Formula; Case; Method; Remark; Adsorption energy of the intact molecule, negative when bound [eV]
amorphous TiO₂ surface bearing 4.1 OH groups per nm²; "tetrakis(dimethylamido)titanium adsorbed on a full inhibitor layer of aniline (bound by aniline + OH* → C6H6N* + H2O; 2.7 per nm²), 1.46 nm² of surface per supercell"; HSE06-D3(BJ)//r²SCAN+rVV10; "not checked against measurements; it binds more strongly between the inhibitors; one patch of a glass that a learned potential made"; -1.31